Calculated properties

r2SCAN+rVV10 run on CsTbSiS4 (P212121), (001) surface, ending in Cs over S, from the bulk band edges (remark: 4f levels left out) finished: electron affinity = 0.73 eV
r2SCAN with HSE06 band edges run on Ba2Si5N8 (Pmn21), native N interstitial finished: emission width at 300 K (hole capture at charge -1) = 0.68 eV
r2SCAN with HSE06 band edges run on NbCuS3 (Pnma), substitutional Eu impurity at the Cu site (remark: further charges may be stable) finished: unpaired electrons (charge +1) = 7
DFT-r2SCAN run on Mn3Pr2Sb4S12 (P-1), (01-1) facet, S-terminated, with Sb beneath, from the bulk band edges (remark: 4f levels left out) finished: electron affinity = 3.95 eV
DFT-HSE06 run on ZnGd2O4 (C2/m), (100) facet, O-terminated, with O and Gd beneath, from the bulk band edges finished: ionization energy = 7.03 eV
r2SCAN+rVV10 run on chalcostibite CuSbS2 (Pnma), (001) surface, ending in Sb over S, from the bulk band edges finished: ionization energy = 4.52 eV; vs measured: CuSbS2 (Pnma): ionisation energy = 4.98 eV (XPS)
DFT-HSE06 run on In2Ba3O6 (I4/mmm), (101) facet, InO-terminated, with O beneath, from the bulk band edges finished: ionization energy = 4.89 eV
DFT-r2SCAN run on silicon dioxide (I-43m), (111) facet, terminated by half a layer of O, with Si2O beneath, from the bulk band edges finished: electron affinity = 3.05 eV; vs measured: SiO2 (phase not stated): electron affinity = 0.9 eV